## zinc-blende CdTe (F-43m), at 3 GPa
PBE results
lattice parameter a: 6.468 Å
volumetric mass density: 5.893 g/cc
average nearest-neighbor distance ⟨d_NN⟩: 2.801 Å
average distance from the Cd site to its 4 nearest neighbors: 2.801 Å
observed: CdTe (cubic, F-43m) at ambient pressure: density 5.87 g/cm³ (300 K); CdTe (zincblende, F-43m) at ambient pressure: a = 6.464 Å

## Fe₅Co₃Pt₂ (P4/mmm, tetragonal)
PBE results
lattice parameter a: 2.786 Å
cell parameter along the c axis: 16.23 Å
volumetric mass density: 11.15 g/cc
average nearest-neighbor distance ⟨d_NN⟩: 2.527 Å